Simulation summary

Calculations on BeIBr in Ima2, no. 46 with HSE06@PBE yield a theoretical band gap of 5.44 eV. With GGA-PBE, we obtain for the (110) facet of AgAl3 in P2/c, no. 13 (14.3 Å film) a theoretical band gap of 0.00 eV. With r²SCAN, we obtain for the (11-20) surface of AuCuSn2 in P312 (11.0 Å film) a theoretical band gap of 0.00 eV. With GGA-PBEsol, we obtain for GaAlSe3 in R32, no. 155 (remark: doubtful: so small a gap may close between the k-points) a theoretical band gap of 0.10 eV.